formula & system & theory & remark & s contribution to the local spin moment in the PAW sphere [electrons] & atomic p spin population (PAW sphere) [electrons] & d contribution to the atomic spin moment inside the PAW sphere [electrons] \\
\hline
amorphous InGaZnO4 of low density (5.24 g/cm³) & In atom (neighbours O at 2.06, 2.08, 2.09, 2.15 and 2.16 Å; nearest metal Ga at 2.93 Å; 4.96 Å from the defect) at an O vacancy holding one H (charge 0; as H on metal; the missing O was bonded to 1 In, 1 Ga and 1 Zn; nearest metals Ga at 1.9 Å, Zn at 2.3 Å, In at 2.3 Å, Zn at 2.7 Å and In at 3.2 Å) & HSE06 on r2SCAN geometries & a learned potential made the glass; it may ionize in a larger cell; this form is never the stable one in HSE06 & 0.001 & 0.000 & 0.000 \\